DFT results

formula; space group; system; functional; remark; result; experiment
orthorhombic Mn2Ge; Fmmm, #69; -; PBEsol; -; "electronic density of states near the Fermi level (within about 0.4 eV) 0.989 states/eV per atom; spin polarization near the Fermi level 18.38 %; highest spin moment of any atom 2.343 μB"; -
tetragonal OsRbCsO4; I-4, #82; -; SevenNet-0+D3(BJ) (machine-learned potential); doubtful: it relaxed to a cell whose proportions differ from the given one's by over 8%; lowest zone-center optical phonon frequency (negative if imaginary) -32.50 1/cm; -
hP12-WB2; P63/mmc; Pd substituting for W, 6.25% Pd; BEEF-vdW; -; electronic density of states near the Fermi level (within about 0.4 eV) 0.270 states/eV per atom; -
Pd2AgSb; Fm-3m; (110) surface, 6.8 Å film; r2SCAN; doubtful; electronic density of states near the Fermi level (within about 0.2 eV) 0.440 states/eV per atom; -
orthorhombic mercury(II) selenide; Pnma, #62; -; HSE06+D3; -; "lattice constant a 8.666 Å; lattice parameter b 4.191 Å; unit-cell parameter c 6.406 Å; theoretical density 7.981 g/cc; average nearest-neighbor distance 2.565 Å; mean interlayer distance 4.333 Å"; HgSe (tiemannite, F-43m): density = 8.266 g/cm³
LaGaAl3; I4mm; neutral La-on-Al antisite (4-fold site), 45-atom cell, from the pure elements; r2SCAN+D4; doubtful: it includes the strain energy of another functional's geometry; ΔE_f 1.59 eV; -
monoclinic Sn3Nb2S7Se3; Cm, #8; -; rev-vdW-DF2; -; mean atomic volume 23.5 Å³ per atom; -
orthorhombic Zr5HfSi3; Amm2, #38; -; r2SCAN; -; compression modulus 133 GPa; -
tetragonal Cu2LaSb2Se2O4; I4/mmm, #139; Li_Cu, 1 in 8; rVV10; -; substitution energy -1.53 eV; -
orthorhombic NiNbTa; Fmmm, #69; -; r2SCAN; -; "lattice constant a 4.851 Å; lattice parameter b 8.676 Å; unit-cell parameter c 8.852 Å; theoretical density 11.86 g/cc; average nearest-neighbor distance 2.561 Å; smallest interatomic separation 2.426 Å"; -
trigonal Pt3Ti2ZrSi3; P3m1, #156; Al_Si (site 1 of 3), 1 in 12; BEEF-vdW; -; "calculated max. energy gap near E_F 0.935 eV; calculated gap between the highest occupied and lowest unoccupied levels 0.000 eV"; -
TaNbSi; -; (110) film, about 9 Å thick ({112} on the underlying tetragonal axes), with Zr for the outermost Ta; r2SCAN; -; WF 3.32 eV; -